Within B2GP-PLYP-D3(BJ)//ωB97X-D3(BJ), gaseous RuO2I⁺ (triplet, cation of: iododioxoruthenium) (remark: the singlet is spin-contaminated, so the true gap is probably about twice this; a ground state's spin is unsure) is found to have a singlet–triplet electronic energy gap (ES − ET) of 0.10 eV. gaseous WF4Cl⁻ (triplet, anion of: chlorotetrafluorotungsten) was studied in PBE0-D3(BJ)//ωB97X-D3(BJ) (remark: the singlet is spin-contaminated, so the true gap is probably about twice this), where its singlet–triplet electronic energy gap (ES − ET) equals 0.40 eV. Within ωB97M-V//ωB97X-D3(BJ), gaseous SeBr⁺ (triplet, cation of: selenium monobromide) (remark: the singlet is spin-contaminated, so the true gap is probably about twice this) is found to have a singlet–triplet electronic energy gap (ES − ET) of 0.30 eV. Within B2GP-PLYP-D3(BJ)//ωB97X-D3(BJ), gaseous ZrCp(NH2) (name: amido(cyclopentadienyl)zirconium) (remark: the singlet is spin-contaminated, so the true gap is probably about twice this) is found to have a singlet–triplet electronic energy gap (ES − ET) of 0.14 eV. Within PBE0-D3(BJ)//ωB97X-D3(BJ), gaseous TiF⁻ (triplet, anion of: titanium monofluoride) (remark: the singlet is spin-contaminated, so the true gap is probably about twice this) is found to have a singlet–triplet electronic energy gap (ES − ET) of 0.39 eV. gaseous Zr(OtBu)⁻ (triplet, anion of: (tert-butoxo)zirconium) was studied in B2GP-PLYP-D3(BJ)//ωB97X-D3(BJ) (remark: the singlet is spin-contaminated, so the true gap is probably about twice this; spin-contaminated), where its singlet–triplet electronic energy gap (ES − ET) equals 0.22 eV. Within ωB97M-V//ωB97X-D3(BJ), gaseous WClBr4⁻ (triplet, anion of: tetrabromochlorotungsten) (remark: the singlet is spin-contaminated, so the true gap is probably about twice this) is found to have a singlet–triplet electronic energy gap (ES − ET) of 0.34 eV. Within ωB97M-V//ωB97X-D3(BJ), gaseous RhO⁻ (triplet, anion of: rhodium monoxide) (remark: the singlet is spin-contaminated, so the true gap is probably about twice this) is found to have a singlet–triplet electronic energy gap (ES − ET) of 0.33 eV. Within ωB97M-V//ωB97X-D3(BJ), gaseous NiCl2(py) (name: dichloro(pyridine)nickel) (remark: the singlet is spin-contaminated, so the true gap is probably about twice this) is found to have a singlet–triplet electronic energy gap (ES − ET) of 0.53 eV. gaseous Ir(O2CH)2⁺ (triplet, cation of: bis(formato)iridium) was studied in ωB97M-V//ωB97X-D3(BJ) (remark: the singlet is spin-contaminated, so the true gap is probably about twice this), where its singlet–triplet electronic energy gap (ES − ET) equals 0.24 eV. Within B2GP-PLYP-D3(BJ)//ωB97X-D3(BJ), gaseous Ir(O)H (name: hydridooxoiridium) (remark: the singlet is spin-contaminated, so the true gap may differ much) is found to have a singlet–triplet electronic energy gap (ES − ET) of 0.17 eV. Within B2GP-PLYP-D3(BJ)//ωB97X-D3(BJ), gaseous WOBr3⁻ (triplet, anion of: tribromooxotungsten) (remark: the singlet is spin-contaminated, so the true gap is probably about twice this) is found to have a singlet–triplet electronic energy gap (ES − ET) of 0.26 eV.